First-principles data

| compound | case | functional | min. Hf-O bond distance [Å] | d_max(Hf–O) [Å] | distance from surface Hf to the bonded Cl atom of the adsorbate [Å] |
|---|---|---|---|---|---|
| bare monoclinic HfO2(-111) | surface Hf atom (bonded to 6 O, and to Cl of the adsorbate; 1.1 Å below the adsorbate-free surface's top heavy atom; one of 2 alike) beside intact adsorbed AlCl3, coverage 0.76 per nm² | r2SCAN+rVV10 | 2.07 | 2.26 | 2.77 |